Calculations on an O atom (bonded to 3 In and 1 Ga at 1.88 to 2.34 Å) in amorphous In-Ga-O with In:Ga = 3:1 (undefected host, quenched structure no. 4) with r2SCAN with semicore states (remark: such values missed their lab check; a learned potential made the glass) yield a ¹⁷O QCC (C_Q) of -3.01 MHz.
Calculations on an O atom (bonded to 3 In and 1 Ga; 2.83 Å from the defect) at an O vacancy (charge 0; the missing O was bonded to 2 In and 1 Ga; nearest metals Ga at 1.6 Å, In at 1.7 Å, In at 2.5 Å, In at 3.5 Å and In at 3.5 Å) in a-InGaZnO<sub>4</sub> cooled at a rate of 270 × 10¹² K/s with LAK on r2SCAN geometries (remark: such values missed their lab check; a learned potential made the glass) yield a ¹⁷O QCC (C_Q) of -2.57 MHz.
Calculations on an O atom (bonded to 1 In and 3 Zn; 3.82 Å from the defect) at interstitial H (charge +1; as a hydroxyl; nearest metals Zn at 2.2 Å, Ga at 2.5 Å, In at 2.6 Å, In at 2.9 Å and In at 2.9 Å) in non-crystalline In–Ga–Zn oxide with [In]:[Ga]:[Zn] = 3:1:2 with LAK on r2SCAN geometries (remark: such values missed their lab check; a learned potential made the glass) yield a ¹⁷O QCC (C_Q) of 2.38 MHz.
With HSE06 on r2SCAN geometries, we obtain for an O atom (bonded to 1 Ga and 2 Zn; 3.52 Å from the defect) at an O vacancy (charge +2; the missing O was bonded to 1 Ga and 3 Zn; nearest metals Zn at 2.2 Å, Zn at 2.4 Å, Ga at 2.7 Å, Zn at 2.9 Å and In at 3.5 Å) in amorphous In-Ga-Zn oxide (In:Ga:Zn = 1:2:1) (remark: such values missed their lab check; a learned potential made the glass) a ¹⁷O QCC (C_Q) of 4.79 MHz.
With HSE06 on r2SCAN geometries, we obtain for an O atom (bonded to 4 Ga; to 3 Ga without the defect; 3.98 Å from the defect) at an O vacancy (charge +2; the missing O was bonded to 3 Ga; nearest metals Ga at 2.0 Å, Ga at 2.1 Å, Ga at 2.7 Å, Ga at 3.0 Å and Ga at 3.0 Å) in am-Ga<sub>2</sub>O<sub>3</sub> (remark: such values missed their lab check; a learned potential made the glass) a ¹⁷O QCC (C_Q) of 3.38 MHz.